DFT results

Ag substituting for one Ni atom at a depth of 5.0 Å in Ni/Si-terminated NiSi(010), shortest axis b, longest axis c
functional: BEEF-vdW on rescaled rev-vdW-DF2 geometries
remark: the same calculation in rev-vdW-DF2 missed its lab check on pure metals
substitution energy (Ag taken from solid Ag, Ni returned to ferromagnetic solid Ni): 2.50 eV

amorphous indium gallium zinc oxide with an atomic ratio of In:Ga:Zn = 10:1:1, O atom (bonded to 3 In; 2.53 Å from the defect) at interstitial H (charge -1; as H on metal; nearest metals In at 1.7 Å, In at 2.0 Å, In at 3.1 Å, In at 3.5 Å and Ga at 3.7 Å)
functional: r²SCAN
remark: such values missed their lab check; a learned potential made the glass; usually not the lowest form at this charge
quadrupole coupling C_Q of ¹⁷O: 3.55 MHz
field-gradient asymmetry η: 0.13

4H-SiC, Sc–O complex (Sc_{Si}–O_{C}), most stable geometry for each charge state
functional: HSE06
remark: not checked against measurements
change in formation energy at a hydrostatic volume change of -1.5% (charge -1, Fermi level at the valence band top): 243 meV
change in formation energy at a hydrostatic volume change of +1.5% (charge -1, Fermi level at the valence band top): -241 meV
change in formation energy at -2% biaxial strain in the (001) plane (charge -1, Fermi level at the valence band top): 315 meV
change in formation energy at +2% biaxial strain in the (001) plane (charge -1, Fermi level at the valence band top): -518 meV
change in formation energy at -1% strain under uniaxial stress along [100] in the most favourable orientation (charge -1, Fermi level at the valence band top): -38 meV
change in formation energy at +1% strain under uniaxial stress along [100] in the most favourable orientation (charge -1, Fermi level at the valence band top): -144 meV

bixbyite In2O3 in Ia-3, Sn on In's site next to interstitial O, in its lowest form at each charge
functional: DD-r2SCAN
remark: the pair may not be bound; not checked against measurements
transition level above valence band (+2/+1): 0.78 eV
pressure coefficient of the transition level's height above the valence band (+2/+1): -18 meV/GPa
pressure coefficient of the transition level's depth below the conduction band (+2/+1): 53 meV/GPa